Computed values

| Crystal | Symmetry | Case | Theory | Remark | Result |
|---|---|---|---|---|---|
| Pd₃As₂Se₄ | Pbca, #61 | (001) facet, slab: large | RPBE | relaxed again to a volume 9% larger than its try's | ΔE_OH* (RPBE) 0.85 eV; ΔE_OOH* (RPBE) 4.21 eV; RPBE adsorption energy difference (OH minus OOH) -3.36 eV |
| Cs₂Cu₃Se₄ | Fmmm, #69 | (001) facet, slab: large | RPBE | relaxed again to a c axis 11% longer than its try's | ΔE_OH* (RPBE) 0.71 eV; ΔE_OOH* (RPBE) 3.63 eV; RPBE adsorption energy difference (OH minus OOH) -2.91 eV |
| AgPd₇O₁₂ | P2/m, #10 | (001) facet, slab: large | RPBE | - | ΔE_OH* (RPBE) 1.47 eV; ΔE_OOH* (RPBE) 4.24 eV; RPBE adsorption energy difference (OH minus OOH) -2.77 eV |
| Cs₇Pd₁₂S₁₆ | Pmm2, #25 | (001) facet, slab: large | RPBE | relaxed again to a c axis 10% longer than its try's | ΔE_OH* (RPBE) 1.42 eV; ΔE_OOH* (RPBE) 4.48 eV; RPBE adsorption energy difference (OH minus OOH) -3.06 eV |
| Fe₃NiP₃ | Pnma, #62 | (001) facet | RPBE | - | ΔE_OH* (RPBE) -0.41 eV |
| MoAs₂ | C2/m, #12 | (010) facet | RPBE | - | ΔE_OH* (RPBE) -1.06 eV |
| Cd₂Rh₂O₇ | Fd3̄m, #227 | (111) facet, slab: large | RPBE | - | ΔE_OH* (RPBE) 1.04 eV; ΔE_OOH* (RPBE) 4.04 eV; RPBE adsorption energy difference (OH minus OOH) -3 eV |
| potarite (PdHg) | - | (101) facet, slab: large | RPBE | - | ΔE_OH* (RPBE) 0.92 eV |
| RuGa₂Al₄ | Cmcm, #63 | slab: large | RPBE | −1.04 eV and −1.42 eV on other faces | ΔE_OH* (RPBE) -1.42 eV |
| LiRh₇O₁₂ | R3, #146 | (0001) facet, slab: large | RPBE | - | ΔE_OH* (RPBE) 0.53 eV; ΔE_OOH* (RPBE) 3.49 eV; RPBE adsorption energy difference (OH minus OOH) -2.96 eV |
| Pt₆InGa₅ | P6̄2m, #189 | (112̄0) facet, slab: large | RPBE | - | ΔE_OH* (RPBE) 0.04 eV |
| Zr2Ge3 | Pmmn | slab: large | RPBE | −0.44 eV on another face | ΔE_OH* (RPBE) -1.01 eV |
| Ag3As2O7 | Pnma | (011) surface, slab: large | RPBE | relaxed again to an a axis 21% longer than its try's | ΔE_OH* (RPBE) 1.48 eV; ΔE_OOH* (RPBE) 4.36 eV; RPBE adsorption energy difference (OH minus OOH) -2.89 eV |
| NiPd₂Te₂ | Ibam, #72 | (010) facet | RPBE | - | ΔE_OH* (RPBE) 1.34 eV |
| Cs₂Rh₃Se₄ | Fmmm, #69 | (001) facet, slab: large | RPBE | relaxed again to a c axis 13% longer than its try's | ΔE_OH* (RPBE) 1.53 eV; ΔE_OOH* (RPBE) 4.36 eV; RPBE adsorption energy difference (OH minus OOH) -2.83 eV |
| Sr₄NiOsO₈ | Cmmm, #65 | (010) facet | RPBE | - | ΔE_OH* (RPBE) 0.43 eV |